elementary step RuCl2(CO)3* → RuCl(CO)3* + Cl* on Al-covered Ru(0001) with 13.8 preadsorbed Al atoms per nm², lateral cell area: 1.02 nm²
functional: harmonic transition-state theory on r²SCAN+rVV10//rev-vdW-DF2
remark: the same calculation in rev-vdW-DF2 missed its lab check on clean surfaces' barriers; may be too fast, as any rise to the separated fragments isn't counted
log10 of the reaction probability per incident gas molecule at 300 °C: 0.0

reaction chd* → cyclo[CH2CHCHCHCHCH]* + H* on Mo(110) precovered with 2.3 acac per nm², 1.75 nm² cell, acac: acetylacetonate, chd: 1,3-cyclohexadiene
functional: harmonic transition-state theory on r²SCAN+rVV10//rev-vdW-DF2
remark: the same calculation in rev-vdW-DF2 missed its lab check on clean surfaces' barriers; the layer has a lower arrangement that the search missed; any barrier to entering the layer is left out; may be too fast, as any rise to the separated fragments isn't counted
decadic logarithm of the reactive sticking coefficient at 300 °C in the absence of blocking by the layer: 0.0